Computed values

When HfSiP2 in Pm is calculated with DFT (PBEsol), the elastic Debye temperature is 476.1 K. When Ca<sub>3</sub>BBiO<sub>3</sub> in #194 is calculated with DFT (PBEsol), the elastic Debye temperature is 384.4 K. We ran DFT (LDA) on NiAsTe in #31 and found that its elastic Debye temperature is 311.5 K. When ScAgGa in P-6m2 is calculated with DFT (PBEsol), the elastic Debye temperature is 345.3 K. We ran DFT (PBEsol) on Hf2PtAl3 in Cmmm and found that its elastic Debye temperature is 350.1 K. When NaBeP in P4/nmm is calculated with DFT (PBEsol), the elastic Debye temperature is 545.7 K. We ran rev-vdW-DF2 on HfAgGa in P-6m2 and found that its elastic Debye temperature is 289.8 K. We ran PET-OMAD-S (machine-learned potential) on Pt<sub>4</sub>AlGe<sub>3</sub> in #6 and found that its elastic Debye temperature is 266.8 K.